crystal & space group & system & method & result \\
\hline
tetragonal Sr3Cr4P4 & I4/mmm, #139 & - & r2SCAN+rVV10 & net spin moment 0.00 μB per atom \\
trigonal Ca2Al2Ge2Te & P3m1, #156 & - & DFT-r2SCAN & E_f -0.83 eV per atom \\
hexagonal ZrZn3 & P63/mmc, #194 & temperature: 1000 & PET-MAD corrected by r2SCAN, by classical dynamics at 300 K & linear expansion coefficient α at 300 K from MD with a DFT-corrected force field 14.7 ppm/K \\
hexagonal CsBa3La4Au12Zn4 & P6/mmm, #191 & - & DFT-r2SCAN & E_f -0.71 eV per atom \\